Cd-doped InAlP2 (P-4m2, 1.4×10²¹ cm⁻³, 12.5% of Al sites substituted) (ordered alloy, periodic array of neutral dopants, at the undoped r2SCAN lattice, no spin-orbit coupling) was studied in LAK on r2SCAN geometries (remark: not checked against measurements), where its distance of EF below the VB edge (undoped host, equal number of holes, jellium countercharge) equals 0.279 eV. Magnesium-site zirconium in B1 MgO (charge +1, 1 unpaired electron) was studied in HSE, where its on-site force constant of Zr along the softest direction equals 23.4 eV/Å², its intermediate principal value of the onsite force-constant tensor Φii of the zirconium atom equals 25.9 eV/Å² and its on-site force constant of Zr along the stiffest direction equals 25.9 eV/Å². Within RPBE on r2SCAN geometries, ruthenium-site lithium in RuSi in Pm-3m (rich limits set by the pure elements or spontaneous vacancies, ignoring other compounds) (remark: not checked against measurements) is found to have a solution energy of Li under Ru-rich conditions, relative to bulk Li of 0.90 eV and a solution energy of Li under Si-rich conditions, relative to bulk Li of 0.43 eV. The band of the bend of OH bonded to two Zn (mixed with the bend of OH bonded to Ga; the higher in wavenumber of 2 such; one mode per cell) at the reacting site before the step O-H* + O-AlMe2* → (O)2AlMe* + CH4 (earlier: AlMe3 monomer binds at O-H and loses Me as CH4) on amorphous InGaZnO4 with 6.9 OH/nm² (1.2 nm² cell) was studied in GGA-PBEsol (remark: not checked against measurements; one small patch, and a learned potential made the glass), where its IIR per cell (E ⊥ surface) equals 0.0 km/mol. An O atom (in HO4Ru; bonded to Ru, and to 2 Si of the surface) of reacted RuO4 (split into HO3Ru (with H from the slab, on Si) and O (on Si)) on Si(110):H with a single H on every topmost Si atom (coverage 0.80 per nm²) was studied in PBEsol ΔSCF on r2SCAN+rVV10 geometries (remark: not checked against measurements; other products may be lower), where its O 1s binding energy shift relative to O bonded to Ru in gas-phase RuO4 equals -3.48 eV. Within ωB97X-D3(BJ), gaseous PCl2(NiPr2)⁺ (doublet, cation of: dichloro(diisopropylamino)phosphine) (remark: the ion is at best metastable) is found to have a length of the shortest bond between central P and ligand Cl of 1.977 angstrom, a maximum centre-to-ligand P–Cl distance of 1.989 angstrom, a d(P–N) of 1.638 angstrom, a Cl–P–Cl angle of 106 °, a minimum Cl-P-N angle of 109 ° and a maximum bond angle θ(Cl-P-N) of 111 °. Within B3LYP-D4/C-PCM, H3O⁺-assisted cleavage of the Zr–O bond by HF in water for the ZrF3-OZr(OH)3 cluster model of ZrO2 (3 further explicit waters, etchant at 1 mol/L, its parts already together, a path on which the metal first binds the new group) (remark: this method missed its lab check; the metal has fewer neighbors than in many solids, so may react far more easily than its film; the metal may hold too few waters; ωB97M-V's barriers on metals are below measured ones; forms with a further bridge, which can be much lower, were left out) is found to have a ΔG(lower → upper point) at T = 25 °C using the barrier-determining pair from ωB97M-V of 48.9 kJ mol⁻¹. Within LAK on r2SCAN geometries, As-doped Si3Ge (P-4m2, 0.521% of Si sites substituted, 1.9×10²⁰ cm⁻³) (ordered alloy, periodic array of neutral dopants, site beside 2 Si and 2 Ge, at the undoped r2SCAN lattice, site symmetry mm2, no spin-orbit coupling) (remark: the same calculation in HSE06 missed its lab check; another form is close in energy, and other methods may prefer it; the sampled k-points may miss some valleys) is found to have a conductivity effective mass of the undoped host with an equal electron concentration in jellium of 0.444 m_e and an unscreened Drude plasma energy with the dopants replaced by jellium at the same free-electron density of 0.765 eV. Within r2SCAN+rVV10//rev-vdW-DF2, WF6 adsorbed on Si-terminated tetragonal WSi2(112) precovered with 4.8 I per nm² (1.24 nm² cell) (remark: the same calculation in rev-vdW-DF2 missed its lab check on clean surfaces; it binds differently on the clean surface) is found to have a ΔE_ads relative to the clean surface (positive = weaker adsorption) of 1.16 eV. Within GGA-PBEsol, polar orthorhombic (Pca21) Hf0.5Zr0.5O2 with Sc on 12.5% of the cation sites and W on 6.25% of the cation sites (stress-free, one quasi-random Hf13Zr13Sc4W2O64 cell, single domain, axis 1 the long one and 3 along the polarization as counted from fluorite) (remark: not checked against measurements) is found to have a d33 piezoelectric coefficient of -2.5 pm/V, a d31 piezoelectric coefficient of -5.2 pm/V, a d32 piezoelectric coefficient of -2.5 pm/V, a d15 piezoelectric coefficient of -5.2 pm/V, a d24 piezoelectric coefficient of 8.1 pm/V and a d33,f (clamped film, along c) of -4.63 pm/V. A periodically ordered alloy containing 1 Li_Ru per 16 Ru lattice sites in Ru in P63/mmc (neutral Ru15Li cell of symmetry P-6m2, in tension along [0001], other stresses relaxed) was studied in r²SCAN (remark: run without spin, though a magnetic state lies lower at the highest stress), where its strain energy at 1% tensile strain equals 2.0 meV atom⁻¹, its strain energy at 2.5% tensile strain equals 12.0 meV atom⁻¹, its strain energy at 5% tensile strain equals 44.9 meV atom⁻¹, its strain energy at 7.5% tensile strain equals 93.2 meV atom⁻¹, its strain energy at 10% tensile strain equals 150.0 meV atom⁻¹ and its strain energy at 12.5% tensile strain equals 209.9 meV atom⁻¹. Oxygen-site sulfur next to oxygen-site sulfur in monoclinic HfO2 in P21/c (charge 0, on the O site with 3 Hf at 2.04 to 2.14 Å, atom: S with 6 Hf at 2.42 to 3.24 Å, 7 O at 2.64 to 2.92 Å and 1 S at 2.92 Å, part of the defect) was studied in PBEsol ΔSCF on r2SCAN geometries (remark: such values missed their lab check, which had only other elements), where its S 2p binding energy minus that of sulfur substituting for oxygen in charge state 0 equals -0.07 eV. Within binary-encounter-Bethe (BEB) theory on G0W0 levels//ωB97X-D3(BJ), gaseous WMe3 (name: trimethyltungsten) (remark: not checked against measurements) is found to have a total electron-impact ionization cross section at 8 eV of 0.179 Å², a total electron-impact ionization cross section at 10 eV of 0.887 Å², a total electron-impact ionization cross section at 12 eV of 2.07 Å², a total electron-impact ionization cross section at 15 eV of 4.35 Å², a total electron-impact ionization cross section at 20 eV of 8.43 Å² and a total electron-impact ionization cross section at 30 eV of 13.6 Å². H3O⁺-assisted cleavage of the Si–O bond by H3PO4 in water for the Si(OSiH3)3-OH cluster model of SiO2 (3 further explicit waters, etchant at 1 mol/L, its parts already together, associative path) was studied in r2SCAN-D4/SMD//B3LYP-D4 (remark: this method missed its lab check; in ωB97M-V/SMD it lies below a neighboring minimum, so is no barrier from that side), where its Gibbs free energy change ΔG on going from the separated reactants to the second TS (Si–O scission) at 25 °C equals 63.2 kJ mol⁻¹. The reaction GaCl3* + CO(g) → GaCl3(CO)* at a top Ga atom (originally bonded to 3 O) on clean β-Ga2O3(010) (1.37 nm² cell) was studied in RPBE//r2SCAN+rVV10 (remark: not checked against measurements; a state may be metastable; the surface is metastable, as it has a lower form), where its ΔE of ligand uptake equals 0.47 eV. Within r2SCAN+rVV10//rev-vdW-DF2, the elementary step Mo(C6H6)2* → Mo(C6H6)* + C6H6* on Mo(321) at an O precoverage of 10.8 nm⁻² (1.67 nm² cell) (remark: the same calculation in rev-vdW-DF2 missed its lab check on clean surfaces' barriers; includes a transfer of charge that depends on the cell, and is probably overstated; an adsorbed state may be short-lived; it may split as it lands; the barrier may be far too high, as the top wasn't joined to the reactant; no saddle, as the path falls straight to the products) is found to have a ΔE_max of the proposed path vs. adsorbed reactant of 2.31 eV.